DFT results

Sr₂Pd₆BiP (strontium palladium bismuth phosphide) (space group Pmmn, no. 59) was studied in r2SCAN, where its Vzz(Sr) equals 1.22 ×10²¹ V/m², its electric field gradient asymmetry η at the strontium nucleus equals 0.06, its magnitude of CQ(Sr) equals 9.03 MHz, its maximum strontium nuclear quadrupole resonance (NQR) frequency equals 1.50 MHz, its Vzz(Bi) equals 31.5 ×10²¹ V/m² and its electric field gradient asymmetry η at the bismuth nucleus equals 0.87.